Computed values

When barium replacing silicon (BaSi) in HfSiO$_4$ (space group I4$_1$/amd, #141) is calculated with DFT-r2SCAN (remark: the spin is unsure), the local moment on the Ba atom (charge +3, in its PAW sphere) is 0.00 μB, the local moment on the Ba atom (charge +2, in its PAW sphere) is 0.05 μB and the local moment on the Ba atom (charge +1, in its PAW sphere) is 0.06 μB.